{"formula": "NiAl", "sg": "Pm-3m", "case": "Br at a vacancy trap on the Ni sublattice", "xc": "DFT (r2SCAN)", "remark": "not checked against measurements; the small cell strains the interstitial, raising its energy", "log10 of the vacancies per host atom needed to trap half of the Br (100 °C)": -52.9, "log10 of the vacancies per host atom needed to trap half of the Br (400 °C)": -29.3, "log10 of the vacancies per host atom needed to trap half of the Br (800 °C)": -18.4}
{"formula": "W", "sg": "Im-3m", "case": "Br–vacancy complex", "xc": "PBEsol on rescaled r2SCAN geometries", "remark": "not checked against measurements; the small cell strains the interstitial, raising its energy", "log10 of the vacancies per host atom needed to trap half of the Br (100 °C)": -136.6, "log10 of the vacancies per host atom needed to trap half of the Br (400 °C)": -76.0, "log10 of the vacancies per host atom needed to trap half of the Br (800 °C)": -47.9}